Relaxed structures from a DFT study of these cases:
- rock-salt MgO with 6 Be for Mg in 16 formula units; lowest arrangement found, stress-free
- wurtzite MgO with 6 Be for Mg in 16 formula units; lowest arrangement found, stress-free
- wurtzite BeO; stress-free

They can include metastable forms, forms that only their symmetry keeps from distorting, and reference structures, such as a clean host or a free molecule. Many lattices were held, and may come from another functional. Learned potentials proposed many of the starting structures, and made any amorphous part.

A crystal, started in the rock salt structure (6 Be, 10 Mg and 16 O atoms), loosely relaxed in PBEsol with the lattice free:
32
Lattice="4.2537 4.2339 4.0618 4.3312 4.3101 -4.2155 -4.2124 4.2688 -4.1381" pbc="T T T"
O 0.127 6.442 -4.498
O 2.275 8.44 -4.46
Mg 2.169 6.442 -4.445
Mg 0.17 8.416 -4.308
O -1.679 4.629 -4.065
Be -0.084 4.971 -3.784
Mg 4.216 6.452 -2.501
O 4.272 8.54 -2.515
O 2.282 6.409 -2.435
Mg 2.338 8.609 -2.36
Mg 4.328 10.615 -2.426
Mg 2.257 4.381 -2.313
O 4.381 4.367 -2.317
O 6.116 6.808 -2.305
O 0.067 5.083 -2.116
O 6.538 9.684 -2.108
Mg -1.941 4.926 -2.015
O 0.392 8.18 -2.019
Be 5.726 8.267 -1.768
Be 0.807 6.505 -1.719
O -0.009 1.929 -0.434
Mg 0.102 4.278 -0.284
O 2.247 4.25 -0.348
Mg 2.2 2.314 -0.172
O 5.513 8.25 -0.082
Mg 0.674 8.388 -0.061
O 0.902 6.407 -0.019
Be 2.295 5.632 0.467
O 4.021 6.008 0.574
Be 5.354 6.809 0.581
O 6.472 6.486 1.651
Be 3.844 5.39 2.154

A crystal, started in the rock salt structure (6 Be, 10 Mg and 16 O atoms), loosely relaxed in PBEsol with the lattice free:
32
Lattice="4.1155 3.9621 4.2099 3.9247 4.1772 -4.2338 -4.2935 4.3556 -4.4254" pbc="T T T"
Mg 1.638 8.544 -6.575
O 1.611 6.501 -6.472
O -0.228 6.462 -4.616
Mg -2.223 6.352 -4.485
O -2.498 4.419 -4.443
O 1.682 8.61 -4.387
Mg 1.815 6.495 -4.322
Mg 3.747 4.21 -4.158
Be 2.355 9.97 -3.956
O -0.205 4.219 -2.554
O 3.859 8.488 -2.55
Mg -0.156 6.164 -2.374
O 1.807 6.454 -2.313
Mg -0.252 2.226 -2.188
O 3.73 4.323 -2.152
Mg 1.745 8.403 -2.235
Mg 3.836 6.362 -2.122
Be 2.298 3.736 -1.865
Be 6.289 7.734 -1.76
Be 4.388 9.781 -1.804
O 1.834 4.116 -0.364
O -0.309 6.342 -0.36
O 5.799 8.302 -0.373
Mg 1.73 6.3 -0.175
O -0.069 2.326 -0.104
O 3.828 6.316 -0.102
Mg 3.956 4.232 -0.043
Be 0.375 3.849 0.225
Be 4.468 7.723 0.282
O 2.006 2.14 1.935
O 6.037 6.179 1.908
O 3.824 4.093 2.059

A crystal, started in the rock salt structure (6 Be, 10 Mg and 16 O atoms), loosely relaxed in PBEsol with the lattice free:
32
Lattice="3.9278 4.3037 4.2485 4.053 4.3353 -4.4049 -3.8857 4.2933 -4.28" pbc="T T T"
Mg 2.152 8.787 -6.479
O 0.274 6.619 -4.568
Mg -1.751 6.26 -4.509
O 2.053 8.912 -4.302
O 3.775 10.857 -4.34
O 1.893 4.517 -4.227
Be 1.512 6.02 -3.913
Be 2.336 10.4 -3.878
Mg 3.954 6.408 -2.469
O 1.954 6.58 -2.507
O 4.006 4.382 -2.277
O 4.454 8.582 -2.344
O 2.171 10.619 -2.314
Mg 4.334 10.74 -2.333
Mg 1.899 4.094 -2.196
Mg 1.951 8.566 -2.238
O 0.025 4.518 -2.018
Mg 0.008 6.463 -1.921
Be 4.744 8.128 -0.823
O 4.081 6.757 -0.391
O -0.073 2.022 -0.23
Mg 3.969 4.401 -0.188
O 1.992 8.514 -0.192
O 2.019 4.064 -0.091
Mg 0.016 4.192 -0.091
Mg 7.847 8.562 -0.092
Be 2.779 7.256 0.343
Be 2.023 3.816 1.497
O 2.265 6.713 1.732
O 1.963 2.207 1.798
O 3.588 4.386 2.108
Be 3.326 5.953 2.577

A crystal, started in the rock salt structure (6 Be, 10 Mg and 16 O atoms), relaxed in PBEsol with the lattice free:
32
Lattice="4.3164 4.523 4.4204 4.371 4.4861 -4.438 -3.7942 3.9627 -4.384" pbc="T T T"
O 0.179 7.972 -6.662
Be 1.158 6.724 -6.189
O 3.484 8.858 -4.748
O 3.87 6.028 -4.553
O -1.279 4.182 -4.435
O 1.33 6.943 -4.442
Mg 0.675 4.964 -4.313
Be 2.98 7.413 -4.151
O 3.01 7.603 -2.527
O -1.64 2.351 -2.417
O 5.915 6.441 -2.442
Mg 2.046 3.52 -2.252
Mg -1.187 4.3 -2.277
O 0.71 4.978 -2.316
Mg 4.073 6.007 -2.177
Mg 1.211 6.901 -2.227
Mg 6.092 8.352 -2.217
O 4.711 9.745 -1.85
Be 3.194 8.998 -1.735
Be 0.68 4.955 -0.546
O 1.24 6.506 -0.264
O 3.979 6.12 -0.222
O 1.797 3.823 -0.149
Mg 1.406 1.911 0.001
Mg 3.65 4.285 0.111
O 6.32 8.074 0.055
Mg 8.19 8.529 0.056
Mg 5.893 6.203 0.16
Be 2.725 6.968 0.321
O 3.641 4.347 2.197
O 5.695 6.166 2.301
Be 3.885 5.899 2.604

A crystal, started in the rock salt structure (6 Be, 10 Mg and 16 O atoms), relaxed in r2SCAN+rVV10 with the lattice free:
32
Lattice="4.3033 4.5094 4.3815 4.3559 4.4761 -4.4007 -3.7856 3.9567 -4.3487" pbc="T T T"
O 0.165 7.952 -6.602
Be 1.148 6.706 -6.149
O 3.464 8.839 -4.703
O 3.865 6.014 -4.493
O -1.268 4.191 -4.39
O 1.314 6.919 -4.395
Mg 0.669 4.955 -4.284
Be 2.968 7.403 -4.107
O 2.992 7.581 -2.494
O -1.631 2.352 -2.39
O 5.894 6.42 -2.4
Mg -1.176 4.294 -2.264
O 0.709 4.964 -2.298
Mg 2.032 3.513 -2.241
Mg 4.053 5.988 -2.177
Mg 1.199 6.879 -2.216
Mg 6.078 8.328 -2.211
O 4.704 9.716 -1.853
Be 3.185 8.978 -1.734
Be 0.675 4.945 -0.525
O 1.228 6.496 -0.258
O 3.957 6.1 -0.228
O 1.79 3.813 -0.128
Mg 1.409 1.906 0.005
O 6.296 8.061 0.043
Mg 8.158 8.509 0.045
Mg 3.644 4.27 0.098
Mg 5.867 6.2 0.122
Be 2.715 6.943 0.317
O 3.635 4.336 2.182
O 5.68 6.158 2.275
Be 3.874 5.884 2.58

A crystal, started in the rock salt structure (6 Be, 10 Mg and 16 O atoms), relaxed in LDA with the lattice free:
32
Lattice="4.267 4.4904 4.3424 4.3212 4.4546 -4.3609 -3.7578 3.9417 -4.3077" pbc="T T T"
O 0.171 7.921 -6.534
Be 1.142 6.675 -6.085
O 3.438 8.794 -4.659
O 3.831 5.989 -4.448
O 1.308 6.884 -4.358
O -1.273 4.161 -4.349
Mg 0.66 4.932 -4.241
Be 2.939 7.366 -4.074
O 2.965 7.554 -2.472
O -1.62 2.333 -2.365
O 5.855 6.394 -2.365
O 0.701 4.939 -2.269
Mg 2.019 3.492 -2.22
Mg -1.177 4.265 -2.242
Mg 4.014 5.964 -2.164
Mg 1.185 6.848 -2.195
Mg 6.02 8.305 -2.205
O 4.647 9.683 -1.833
Be 3.145 8.944 -1.715
Be 0.665 4.923 -0.527
O 1.214 6.461 -0.25
O 3.925 6.081 -0.225
O 1.775 3.798 -0.12
Mg 1.401 1.899 0.011
O 6.246 8.031 0.047
Mg 8.1 8.474 0.04
Mg 3.622 4.256 0.093
Mg 5.828 6.177 0.099
Be 2.686 6.917 0.315
O 3.608 4.319 2.166
O 5.623 6.127 2.259
Be 3.858 5.862 2.555

A crystal, started in the rock salt structure (Be3Mg5O8), loosely relaxed in PBEsol with the lattice free:
{"group": "Cc", "cell": {"a": 12.206, "b": 7.889, "c": 8.45, "beta": 133.21}, "sites": [["Be", "4a", 0.0411, 0.1856, 0.9822], ["Be", "4a", 0.1836, 0.1746, 0.3844], ["Be", "4a", 0.4194, 0.4205, 0.6267], ["Mg", "4a", 0.0158, 0.2241, 0.5372], ["Mg", "4a", 0.017, 0.478, 0.2687], ["Mg", "4a", 0.2387, 0.4934, 0.7363], ["Mg", "4a", 0.2673, 0.2456, 0.027], ["Mg", "4a", 0.298, 0.0128, 0.7925], ["O", "4a", 0.0062, 0.2474, 0.7782], ["O", "4a", 0.0156, 0.4859, 0.5214], ["O", "4a", 0.0268, 0.2143, 0.3045], ["O", "4a", 0.2068, 0.2225, 0.2149], ["O", "4a", 0.2536, 0.2463, 0.7839], ["O", "4a", 0.2576, 0.4851, 0.5124], ["O", "4a", 0.2828, 0.021, 0.5336], ["O", "4a", 0.4637, 0.466, 0.4937]]}

A crystal, started in the rock salt structure (Be3Mg5O8), loosely relaxed in PBEsol with the lattice free:
{"group": "C2", "cell": {"a": 12.33, "b": 8.184, "c": 8.661, "beta": 133.36}, "sites": [["Be", "4c", 0.091, 0.4487, 0.3641], ["Be", "4c", 0.2373, 0.404, 0.8158], ["Be", "4c", 0.2441, 0.6985, 0.3484], ["Mg", "4c", 0.0977, 0.6679, 0.8412], ["Mg", "4c", 0.1085, 0.0629, 0.7359], ["Mg", "4c", 0.1094, 0.0726, 0.2363], ["Mg", "4c", 0.1249, 0.3141, 0.0106], ["Mg", "4c", 0.166, 0.8392, 0.5389], ["O", "4c", 0.0913, 0.4356, 0.7788], ["O", "4c", 0.1088, 0.3231, 0.2266], ["O", "4c", 0.1102, 0.0755, 0.476], ["O", "4c", 0.1181, 0.6518, 0.353], ["O", "4c", 0.1237, 0.0544, 0.0034], ["O", "4c", 0.1514, 0.8319, 0.7489], ["O", "4c", 0.219, 0.7049, 0.1365], ["O", "4c", 0.2275, 0.4022, 0.6118]]}

A crystal, started in the rock salt structure (Be3Mg5O8), loosely relaxed in PBEsol with the lattice free:
{"group": "Cm", "cell": {"a": 8.253, "b": 11.487, "c": 7.1, "beta": 122.0}, "sites": [["Be", "2a", 0.1389, 0, 0.14], ["Be", "2a", 0.3622, 0, 0.6134], ["Be", "4b", 0.0538, 0.1278, 0.4118], ["Be", "4b", 0.276, 0.3826, 0.9143], ["Mg", "2a", 0.0356, 0, 0.7502], ["Mg", "2a", 0.2609, 0.5, 0.2456], ["Mg", "4b", 0.0085, 0.2451, 0.7661], ["Mg", "4b", 0.1284, 0.3784, 0.5092], ["Mg", "4b", 0.2636, 0.2347, 0.2687], ["Mg", "4b", 0.3999, 0.1247, 0.0149], ["O", "2a", 0.0385, 0.5, 0.2729], ["O", "2a", 0.0428, 0, 0.2918], ["O", "2a", 0.282, 0.5, 0.7943], ["O", "2a", 0.2882, 0, 0.7749], ["O", "4b", 0.0288, 0.2469, 0.2895], ["O", "4b", 0.151, 0.1137, 0.0221], ["O", "4b", 0.1607, 0.3656, 0.0298], ["O", "4b", 0.2748, 0.2703, 0.7895], ["O", "4b", 0.3929, 0.1223, 0.5336], ["O", "4b", 0.413, 0.3755, 0.5082]]}

A crystal, started in the rock salt structure (6 Be, 10 Mg and 16 O atoms), loosely relaxed in PBEsol with the lattice free:
32
Lattice="3.9753 4.2072 4.5439 3.8274 4.2063 -4.3953 -4.0474 4.2788 -4.5431" pbc="T T T"
Be 3.064 7.923 -4.859
Mg -1.748 6.301 -4.8
O 0.295 6.504 -4.745
Mg 0.026 8.62 -4.721
O 3.544 10.812 -4.48
Mg 3.558 4.307 -4.406
O 3.225 6.424 -4.431
O 1.984 8.747 -4.091
O 1.599 4.39 -4.023
Be 1.638 6.007 -3.909
Be 2.426 10.207 -3.672
Mg -2.152 4.299 -2.779
Mg 3.829 6.436 -2.321
O 3.816 4.472 -2.214
O 1.691 6.394 -2.244
Mg 1.587 8.433 -2.157
Mg 1.815 4.153 -2.05
Mg -0.317 6.302 -2.003
O -0.293 4.19 -1.877
O 4.453 8.438 -1.858
Be 4.704 10.012 -1.571
Be 4.568 7.845 -0.354
O 1.71 8.555 -0.212
O 3.888 6.474 -0.078
O 2.031 4.163 -0.002
Mg 1.745 6.331 -0.045
Be 2.076 3.826 1.609
O 1.991 2.148 1.709
O 1.822 6.522 1.902
Mg 3.751 6.319 2.09
O 3.603 4.233 2.208
O 5.822 6.269 2.295

A crystal, started in the rock salt structure (6 Be, 10 Mg and 16 O atoms), loosely relaxed in PBEsol with the lattice free:
32
Lattice="4.3108 3.9592 4.4572 4.3461 3.9371 -4.4698 -4.2346 3.8619 -4.4343" pbc="T T T"
Be 0.561 6.728 -7.003
O 2.066 9.481 -6.878
Be 2.615 8.225 -6.087
Mg 2.157 5.861 -4.667
O 4.17 5.742 -4.59
Mg -2.016 5.546 -4.481
O 0.112 5.356 -4.406
O 2.161 8.011 -4.45
Mg 4.48 8.175 -4.078
O 4.137 10.084 -3.756
Be 0.444 5.579 -2.757
O 2.083 5.658 -2.667
Mg 4.256 5.713 -2.547
O -0.053 7.178 -2.418
O -2.142 2.712 -2.298
Mg 2.168 7.699 -2.28
O 4.135 7.635 -2.205
O 1.833 2.024 -2.074
Mg -0.073 2.344 -2.035
O 4.08 3.94 -1.757
O -0.021 4.343 -1.7
Mg 2.115 3.983 -1.634
O 6.41 7.793 -0.891
Be 4.796 8.062 -0.89
Mg -0.039 7.64 -0.494
O 1.932 7.596 -0.328
Mg 4.213 4.102 0.17
O 2.143 3.762 0.409
O 4.163 6.143 0.403
Mg 6.336 6.141 0.392
Be 2.706 6.694 0.579
Be 2.472 3.214 2.02

A crystal, started in the rock salt structure (6 Be, 10 Mg and 16 O atoms), loosely relaxed in PBEsol with the lattice free:
32
Lattice="4.117 4.5183 4.1706 4.0203 4.4793 -4.0331 -4.077 4.4432 -4.1321" pbc="T T T"
O -0.219 8.683 -6.266
O 1.703 6.734 -5.994
Mg 1.753 8.814 -6.012
O 1.772 4.663 -4.011
Mg -1.933 6.375 -4.02
O 1.582 8.916 -3.955
Mg 1.874 6.729 -3.947
O -0.122 7.065 -3.371
Be 0.016 8.652 -3.432
Be 0.522 4.186 -3.209
Be 4.202 7.259 -2.47
O 4.126 8.909 -2.36
Mg 3.931 11.212 -2.212
O -0.253 4.89 -2.056
Be -0.5 6.454 -1.924
O 2.748 6.733 -1.874
O 5.706 6.706 -1.921
Mg 2.158 8.843 -1.905
Mg 6.001 9.233 -1.856
O 2.098 10.855 -1.842
Be 2.945 5.199 -1.453
Mg 0.355 4.567 -0.26
O -0.205 6.749 -0.293
O 0.114 2.456 -0.171
O 2.442 4.869 0.011
Mg 5.871 6.529 0.115
O 1.926 8.877 0.101
Mg 7.971 8.882 0.097
Mg 2.422 6.947 0.255
O 4.241 7.203 0.91
O 4.019 4.859 2.2
Be 4.523 6.447 2.34

A crystal, started in the rock salt structure (6 Be, 10 Mg and 16 O atoms), loosely relaxed in PBEsol with the lattice free:
32
Lattice="4.1864 4.1894 4.3794 4.247 4.0769 -4.327 -4.0812 3.9723 -4.2663" pbc="T T T"
O 2.47 10.087 -6.056
Be -1.495 5.395 -4.936
O -0.003 5.609 -4.596
O 2.079 4.07 -4.267
Mg 2.048 6.08 -4.347
O -2.266 4.243 -4.19
O 4.092 6.122 -4.182
O 4.322 9.995 -4.196
O 1.447 8.041 -3.992
Be 1.338 7.644 -2.473
O -2.015 2.126 -2.162
Mg 0.017 2.199 -2.244
Mg -2.073 4.13 -2.221
Mg 2.125 4.187 -2.199
Mg 4.377 10.212 -2.218
O 2.135 2.089 -2.072
Mg 4.177 6.229 -2.069
O 2.049 6.297 -2.085
O 4.643 8.14 -2.131
O 4.182 4.184 -1.951
O 0.086 4.148 -1.768
Be -0.298 5.613 -1.366
Be 4.039 4.042 -0.373
Be 4.715 8.202 -0.417
Be 0.35 0.632 -0.304
Mg 2.173 6.367 0.025
O 4.202 6.679 0.047
O 2.538 4.247 0.109
Mg 0.531 3.904 0.203
Mg 6.222 6.175 0.22
Mg 2.402 4.062 2.24
O 4.287 4.379 2.583

A crystal, started in the rock salt structure (6 Be, 10 Mg and 16 O atoms), loosely relaxed in PBEsol with the lattice free:
32
Lattice="4.3693 3.9609 4.1477 4.4188 4.0334 -4.2692 -4.4023 4.0658 -4.2197" pbc="T T T"
Mg 2.105 8.182 -6.366
O 1.947 6.188 -6.251
Be 2.727 5.592 -5.108
O -0.56 6.169 -4.562
O 4.379 9.941 -4.274
Mg -0.35 4.286 -4.193
O 2.423 4.331 -4.2
Mg 4.152 7.918 -4.193
Mg 0.115 7.997 -4.139
O 2.077 8.175 -4.126
Be 2.594 4.325 -2.576
Mg 4.396 9.977 -2.256
Be 0.336 2.712 -2.199
O 2.003 2.752 -2.16
O 4.261 4.165 -2.222
O -0.064 7.316 -2.177
Mg 2.038 7.68 -2.152
O 4.011 7.955 -2.152
O -0.225 4.281 -2.131
O 6.326 6.068 -1.933
O 2.075 5.667 -1.824
Mg 4.383 6.091 -1.813
Be 0.379 5.737 -1.647
O -0.158 2.011 -0.752
Be 2.459 2.689 -0.661
Mg 0.069 8.061 -0.169
O 2.027 7.893 -0.078
Mg 6.579 6.16 0.009
Mg 2.2 5.848 0.236
O 4.356 6.103 0.315
O 2.188 3.826 0.374
Be 2.777 3.044 1.635

A crystal, started in the rock salt structure (Be3Mg5O8), loosely relaxed in PBEsol with the lattice free:
{"group": "C2", "cell": {"a": 11.934, "b": 8.245, "c": 8.129, "beta": 132.91}, "sites": [["Be", "4c", 0.071, 0.6876, 0.3189], ["Be", "4c", 0.1844, 0.67, 0.7827], ["Be", "4c", 0.208, 0.9273, 0.617], ["Mg", "4c", 0.1017, 0.3989, 0.9572], ["Mg", "4c", 0.1107, 0.1028, 0.7399], ["Mg", "4c", 0.1192, 0.1086, 0.2487], ["Mg", "4c", 0.1252, 0.3667, 0.5069], ["Mg", "4c", 0.1381, 0.8535, 0.0179], ["O", "4c", 0.1018, 0.6338, 0.8829], ["O", "4c", 0.1185, 0.8418, 0.2583], ["O", "4c", 0.1223, 0.3737, 0.2526], ["O", "4c", 0.1238, 0.0938, 0.4989], ["O", "4c", 0.1245, 0.1056, 0.0036], ["O", "4c", 0.1251, 0.3381, 0.7456], ["O", "4c", 0.1519, 0.6173, 0.5555], ["O", "4c", 0.1753, 0.8736, 0.773]]}

A crystal, started in the rock salt structure (6 Be, 10 Mg and 16 O atoms), loosely relaxed in PBEsol with the lattice free:
32
Lattice="4.2307 4.1265 4.0645 4.1213 4.1794 -4.0083 -4.3469 4.2954 -4.1175" pbc="T T T"
Be 0.356 7.939 -7.428
O -0.18 6.374 -4.57
Mg -0.155 8.399 -4.466
O 1.871 8.553 -4.485
Mg 1.923 6.389 -4.282
O -2.331 4.395 -3.748
O 4.063 10.591 -3.728
O 3.938 4.402 -2.253
O 1.869 6.474 -2.288
Mg 1.93 4.348 -2.201
Mg 3.947 6.37 -2.166
O -0.231 4.597 -2.111
Be -1.848 4.822 -2.093
Mg 1.885 8.439 -2.053
O 3.848 8.421 -2.106
Be 4.415 9.928 -2.054
Mg -0.039 6.539 -1.854
Be 6.574 8.323 -1.578
O -0.129 2.299 -0.217
O 2.065 4.261 -0.203
Mg -0.06 4.302 -0.129
O 3.894 6.215 -0.072
O 5.993 8.295 -0.104
Mg 2.103 2.22 -0.049
Mg 3.947 8.309 -0.013
Mg 6.092 6.291 0.072
Be 2.497 5.653 0.424
O 1.968 5.704 1.894
O 2.21 2.269 2.014
O 5.884 6.143 2.032
O 4.101 4.228 2.088
Be 4.425 5.774 2.475

A crystal, started in the rock salt structure (6 Be, 10 Mg and 16 O atoms), loosely relaxed in PBEsol with the lattice free:
32
Lattice="4.1534 4.0942 4.1297 4.2407 4.0365 -4.157 -4.2479 4.1291 -4.0698" pbc="T T T"
O 0.082 8.055 -6.406
O -1.837 6.14 -6.062
Mg 0.094 6.161 -5.847
O 2.122 6.118 -5.469
Mg 2.105 10.097 -4.21
O 2.242 8.124 -3.981
Be 1.727 6.561 -3.824
O 0.072 6.037 -3.743
O 2.242 6.142 -2.298
Mg 2.249 4.036 -2.223
Be -0.403 5.703 -2.153
Mg 4.348 6.004 -2.197
O -0.094 3.802 -2.062
Mg -2.184 3.936 -2.082
O -1.994 5.904 -2.137
Mg 1.868 8.337 -2.064
O 4.627 8.274 -2.032
Be -0.394 2.164 -1.454
Be 6.138 8.61 -1.471
Be 1.724 6.167 -0.737
O 0.081 6.104 -0.632
O 2.188 4.494 -0.162
O 4.371 5.985 -0.233
O 2.05 7.716 -0.139
O 6.36 7.942 -0.081
Mg -0.066 8.149 -0.097
O 0.289 2.121 -0.026
Mg 2.275 2.328 0.029
Mg 4.145 7.907 0.03
Mg 0.095 4.167 0.077
Be 3.564 4.941 0.501
O 3.909 4.692 2.021

A crystal, started in the rock salt structure (Be3Mg5O8), relaxed in PBEsol with the lattice free:
{"group": "R3", "cell": {"a": 11.506, "c": 7.528}, "sites": [["Be", "9b", 0.0776, 0.6669, 0.042], ["Be", "9b", 0.1654, 0.8187, 0.6727], ["Mg", "3a", 0, 0, 0.2235], ["Mg", "9b", 0.0109, 0.2544, 0.2375], ["Mg", "9b", 0.0794, 0.9071, 0.9017], ["Mg", "9b", 0.1632, 0.0678, 0.5707], ["O", "3a", 0, 0, 0.7301], ["O", "9b", 0.0079, 0.7469, 0.7034], ["O", "9b", 0.0268, 0.2652, 0.7168], ["O", "9b", 0.072, 0.9034, 0.3894], ["O", "9b", 0.1676, 0.0775, 0.0482], ["O", "9b", 0.1711, 0.8258, 0.059]]}
